Computed values

tetragonal CsRb2FeF5 [P4/mbm, tetragonal] by PBE+U -> largest on-site spin moment 3.770 μ_B